Simulation summary

| Crystal | Space group | System | Theory | Remark | Result | measured |
|---|---|---|---|---|---|---|
| Cs2PdF6 | Fm-3m, #225 | - | PBEsol | doubtful | directional harmonic mean hole mass ⟨1/mh*⟩⁻¹ 5.711 m0 | - |
| Y2STe2 | Amm2, #38 | - | PET-OMat-S (machine-learned potential) | - | average volume per atom 34 Å³ per atom | - |
| CdHgSe2 | Pmn2_1, #31 | - | Stillinger-Weber (force field) | - | average volume per atom 28 Å³ per atom | - |
| zincblende GaAs | - | (110) surface, t_film = 16.3 Å | PBE | - | surface formation energy 0.6 J/m^2 | surface energy = 0.86 J/m² (zinc-blende, (110) face) |